Simulation summary

| Compound | System | Method | Remark | Result |
|---|---|---|---|---|
| disordered RuO₂ on Ru(0001) with an OH density of 3.8 nm⁻² (ruthenium native-oxide model) | HfCl4 adsorbed on a full inhibitor layer of 3-hexyne (bound by hexyne → C6H10*; 0.6 per nm²), 1.57 nm² of surface per supercell | transition-state theory on r2SCAN+rVV10 | not checked against measurements; one patch of a glass that a learned potential made; with estimated vibrations | Arrhenius activation energy of molecular desorption (250 °C) 2.72 eV; log10 of the prefactor of molecular desorption in s⁻¹ (250 °C) 18.7; log10 of the rate constant of molecular desorption in s⁻¹ (150 °C) -13.7; log10 of the rate constant of molecular desorption in s⁻¹ (250 °C) -7.5; log10 of the rate constant of molecular desorption in s⁻¹ (350 °C) -3.3 |
| bare Cu(100) | tricarbonyl(trimethylenemethane)ruthenium adsorbed on a full inhibitor layer of aniline (bound by aniline → C6H6N* + ½ H2; 3.9 per nm²), less one molecule per cell,, 1.01 nm² cell | transition-state theory on optB88-vdW//r2SCAN+rVV10 | not checked against measurements; with estimated vibrations | Arrhenius activation energy of molecular desorption (250 °C) 0.72 eV; log10 of the rate constant of molecular desorption in s⁻¹ (150 °C) 9.0; log10 of the rate constant of molecular desorption in s⁻¹ (250 °C) 10.7; log10 of the rate constant of molecular desorption in s⁻¹ (350 °C) 11.7 |
| methylated amorphous SiO2 (a model of SiOCH), with 2.8 Si-CH3 and 1.4 OH per nm² | bis(hexafluoroacetylacetonato)copper adsorbed, 2.90 nm² cell | transition-state theory on optB88-vdW//r2SCAN+rVV10 | not checked against measurements; one patch of a glass that a learned potential made; the slab may have a lower form | Arrhenius activation energy of molecular desorption (250 °C) 1.40 eV; log10 of the rate constant of molecular desorption in s⁻¹ (150 °C) 2.2; log10 of the rate constant of molecular desorption in s⁻¹ (250 °C) 5.4; log10 of the rate constant of molecular desorption in s⁻¹ (350 °C) 7.5; log10 of the rate constant of molecular desorption in s⁻¹ (450 °C) 9.1 |
| bare amorphous HfO₂ surface | tetrakis(dimethylamido)hafnium adsorbed on a full inhibitor layer of aniline (bound by aniline → C6H6N* + H*; 1.7 per nm²), less one molecule per cell,, 1.19 nm² of surface per supercell | transition-state theory on r2SCAN+rVV10 | not checked against measurements; one patch of a glass that a learned potential made; the reference layer relaxed to a lower form; with estimated vibrations | Arrhenius activation energy of molecular desorption (250 °C) 3.12 eV; log10 of the prefactor of molecular desorption in s⁻¹ (250 °C) 23.0; log10 of the rate constant of molecular desorption in s⁻¹ (150 °C) -14.2; log10 of the rate constant of molecular desorption in s⁻¹ (250 °C) -7.1; log10 of the rate constant of molecular desorption in s⁻¹ (350 °C) -2.3 |
| TiN(111), with a full layer of O in the places of the next N, and H on one O in three, carrying the product of O-H* + RuCpEt(CO)2 → O-RuEt(CO)2* + CpH | H2 adsorbed, 0.93 nm² of surface per supercell | transition-state theory on r2SCAN+rVV10 | not checked against measurements; the precursor's own reaction is doubtful | Arrhenius activation energy of molecular desorption (250 °C) 0.01 eV; log10 of the prefactor of molecular desorption in s⁻¹ (250 °C) 13.0; log10 of the rate constant of molecular desorption in s⁻¹ (150 °C) 12.9; log10 of the rate constant of molecular desorption in s⁻¹ (250 °C) 12.9; log10 of the rate constant of molecular desorption in s⁻¹ (350 °C) 12.9; log10 of the rate constant of molecular desorption in s⁻¹ (450 °C) 12.9 |
| bare W(110) | (cyclopentadienyl)trimethoxohafnium adsorbed on a full inhibitor layer of aniline (bound by aniline → C6H6N* + ½ H2; 2.7 per nm²), 1.48 nm² cell | transition-state theory on rev-vdW-DF2//r2SCAN+rVV10 | not checked against measurements; with estimated vibrations | Arrhenius activation energy of molecular desorption (250 °C) 0.64 eV; log10 of the rate constant of molecular desorption in s⁻¹ (150 °C) 10.7; log10 of the rate constant of molecular desorption in s⁻¹ (250 °C) 12.2 |
| clean ruthenium (0001) surface | tricarbonyl(trimethylenemethane)ruthenium adsorbed on a full inhibitor layer of benzenethiol (bound by PhSH → C6H5S* + ½ H2; 1.9 per nm²), less one molecule per cell,, 1.57 nm² of surface per supercell | transition-state theory on r2SCAN+rVV10 | not checked against measurements; with estimated vibrations | Arrhenius activation energy of molecular desorption (250 °C) 3.73 eV; log10 of the prefactor of molecular desorption in s⁻¹ (250 °C) 18.2; log10 of the rate constant of molecular desorption in s⁻¹ (150 °C) -26.3; log10 of the rate constant of molecular desorption in s⁻¹ (250 °C) -17.8; log10 of the rate constant of molecular desorption in s⁻¹ (350 °C) -12.0 |
| Si(100)-(2×1), with one NH2 and one H on each dimer, and every NH2 on the same side of the row | bis(cyclopentadienyl)ruthenium adsorbed, 1.18 nm² cell | transition-state theory on rev-vdW-DF2//r2SCAN+rVV10 | not checked against measurements | Arrhenius activation energy of molecular desorption (250 °C) 0.50 eV; log10 of the rate constant of molecular desorption in s⁻¹ (150 °C) 10.5; log10 of the rate constant of molecular desorption in s⁻¹ (250 °C) 11.7; log10 of the rate constant of molecular desorption in s⁻¹ (350 °C) 12.4; log10 of the rate constant of molecular desorption in s⁻¹ (450 °C) 13.0 |
| amorphous Si3N4 with 4.3 NH2 and 4.3 NH per nm² | dicobalt hexacarbonyl tert-butylacetylene adsorbed, 1.16 nm² cell | transition-state theory on r2SCAN+rVV10 | not checked against measurements; a lower, reacted state exists; one patch of a glass that a learned potential made; the slab has a lower form | Arrhenius activation energy of molecular desorption (250 °C) 0.87 eV; log10 of the prefactor of molecular desorption in s⁻¹ (250 °C) 18.8; log10 of the rate constant of molecular desorption in s⁻¹ (150 °C) 8.4; log10 of the rate constant of molecular desorption in s⁻¹ (250 °C) 10.4; log10 of the rate constant of molecular desorption in s⁻¹ (350 °C) 11.7; log10 of the rate constant of molecular desorption in s⁻¹ (450 °C) 12.7 |
| bare NiSi(010), in the setting Pnma, whose b is the shortest axis | tetrakis(dimethylamido)hafnium adsorbed on a full inhibitor layer of butanethiol (bound by BuSH → C4H9S* + H*; 4.4 per nm²), 1.13 nm² cell | transition-state theory on r2SCAN+rVV10 | not checked against measurements; crowded by its periodic images; the slab has a lower form; with estimated vibrations | Arrhenius activation energy of molecular desorption (250 °C) 0.66 eV; log10 of the prefactor of molecular desorption in s⁻¹ (250 °C) 19.1; log10 of the rate constant of molecular desorption in s⁻¹ (150 °C) 11.2; log10 of the rate constant of molecular desorption in s⁻¹ (250 °C) 12.8 |
| hydroxylated monoclinic ZrO₂(1̄11) with 4.5 bridging OH nm⁻² | tricarbonyl(trimethylenemethane)ruthenium adsorbed on a full inhibitor layer of ethanol (bound by EtOH + OH* → C2H5O* + H2O; 4.5 per nm²), less one molecule per cell,, 1.33 nm² of surface per supercell | transition-state theory on optB88-vdW//r2SCAN+rVV10 | not checked against measurements; with estimated vibrations | Arrhenius activation energy of molecular desorption (250 °C) 0.94 eV; log10 of the rate constant of molecular desorption in s⁻¹ (150 °C) 6.2; log10 of the rate constant of molecular desorption in s⁻¹ (250 °C) 8.4; log10 of the rate constant of molecular desorption in s⁻¹ (350 °C) 9.8 |
| bare (001) face of TiSi₂ in the C54 structure (Strukturbericht notation) | (2,4-dimethylpentadienyl)(ethylcyclopentadienyl)ruthenium adsorbed, 1.57 nm² of surface per supercell | transition-state theory on optB88-vdW//r2SCAN+rVV10 | not checked against measurements; its electronic state is in doubt; the adsorbed molecule has a nearly broken bond; the slab has a lower form | Arrhenius activation energy of molecular desorption (250 °C) 2.74 eV; log10 of the rate constant of molecular desorption in s⁻¹ (150 °C) -13.6; log10 of the rate constant of molecular desorption in s⁻¹ (250 °C) -7.4; log10 of the rate constant of molecular desorption in s⁻¹ (350 °C) -3.2; log10 of the rate constant of molecular desorption in s⁻¹ (450 °C) -0.1 |
| amorphous Al₂O₃ film surface with an areal OH density of 7.2/nm² | bis(acetylacetonato)dioxomolybdenum adsorbed on a full inhibitor layer of acetylacetone (enol) (bound by Hacac + OH* → C5H7O2* + H2O; 3.6 per nm²), less one molecule per cell,, 1.11 nm² of surface per supercell | transition-state theory on ωB97M-V//r2SCAN+rVV10 | not checked against measurements; crowded by its periodic images; one patch of a glass that a learned potential made; the slab has a lower form; with estimated vibrations | Arrhenius activation energy of molecular desorption (250 °C) 1.11 eV; log10 of the rate constant of molecular desorption in s⁻¹ (150 °C) 5.3; log10 of the rate constant of molecular desorption in s⁻¹ (250 °C) 7.9; log10 of the rate constant of molecular desorption in s⁻¹ (350 °C) 9.6 |
| amorphous MoO3 with 4.1 OH per nm² (a model of molybdenum's native oxide), carrying the product of O-H* + Mo(NtBu)2(NMe2)2 → O-Mo(NtBu)2(NMe2)* + HNMe2 | H2 adsorbed, 1.46 nm² of surface per supercell | transition-state theory on optB88-vdW//r2SCAN+rVV10 | not checked against measurements; one patch of a glass that a learned potential made | Arrhenius activation energy of molecular desorption (250 °C) 0.05 eV; log10 of the rate constant of molecular desorption in s⁻¹ (150 °C) 12.4; log10 of the rate constant of molecular desorption in s⁻¹ (250 °C) 12.5; log10 of the rate constant of molecular desorption in s⁻¹ (350 °C) 12.6; log10 of the rate constant of molecular desorption in s⁻¹ (450 °C) 12.6 |
| w-CoO(0001) with a bridging OH density of 5.7 × 10¹⁴ cm⁻² (Co native oxide model) | bis(acetylacetonato)dicarbonylruthenium adsorbed, 1.40 nm² of surface per supercell | transition-state theory on optB88-vdW//r2SCAN+rVV10 | not checked against measurements; a lower, reacted state exists; this method nearly closes the oxide's gap | Arrhenius activation energy of molecular desorption (250 °C) 1.01 eV; log10 of the rate constant of molecular desorption in s⁻¹ (150 °C) 6.8; log10 of the rate constant of molecular desorption in s⁻¹ (250 °C) 9.1; log10 of the rate constant of molecular desorption in s⁻¹ (350 °C) 10.6; log10 of the rate constant of molecular desorption in s⁻¹ (450 °C) 11.7 |
| clean platinum (111) surface | MoCl5 adsorbed on a full inhibitor layer of butylphosphonic acid (bound by BuPO3H2 → PC4H10O3* + ½ H2; 4.8 per nm²), less one molecule per cell,, 1.67 nm² of surface per supercell | transition-state theory on r2SCAN+rVV10 | not checked against measurements; the reference layer relaxed to a lower form; with estimated vibrations | Arrhenius activation energy of molecular desorption (400 °C) 2.01 eV; log10 of the prefactor of molecular desorption in s⁻¹ (400 °C) 18.2; log10 of the rate constant of molecular desorption in s⁻¹ (250 °C) -1.3; log10 of the rate constant of molecular desorption in s⁻¹ (400 °C) 3.1; log10 of the rate constant of molecular desorption in s⁻¹ (550 °C) 5.8 |
| Mo(110), with half a layer of O in threefold hollows (2×1) | HfCl4 adsorbed on a full inhibitor layer of aniline (bound by aniline → C6H6N* + ½ H2; 3.9 per nm²), less one molecule per cell,, 1.82 nm² cell | transition-state theory on optB88-vdW//r2SCAN+rVV10 | not checked against measurements; it binds more strongly between the inhibitors; rates may be too high at low temperature; with estimated vibrations | Arrhenius activation energy of molecular desorption (250 °C) 0.66 eV; log10 of the rate constant of molecular desorption in s⁻¹ (150 °C) 8.6; log10 of the rate constant of molecular desorption in s⁻¹ (250 °C) 10.1; log10 of the rate constant of molecular desorption in s⁻¹ (350 °C) 11.1 |